amorphous Si45C39N16 at 2.355 g/cm³ was studied in r2SCAN with HSE06's shift (remark: a learned potential made the glass; this method failed a lab check: refractive index), where its refractive index (633 nm) equals 2.493. a-In₀.₃₉Ga₀.₂₉Zn₀.₁₉W₀.₁₃O₁.₆ was studied in r2SCAN+rVV10 (remark: a learned potential made the glass), where its density equals 6.299 g/cm^3, its E equals 93.7 GPa, its average number of nearest neighbors per cation equals 4.97, its mean bond length ⟨d⟩ equals 2.015 Å and its ΔE_form equals -1.90 eV atom⁻¹. Within r2SCAN meta-GGA, amorphous Ti83Zr17 oxide (remark: a learned potential made the glass) is found to have a static k value of 32.0. a-Al₀.₆₆Si₀.₂₁Ti₀.₁₃O₁.₆₇ was studied in r2SCAN meta-GGA (remark: a learned potential made the glass), where its static k value equals 8.63.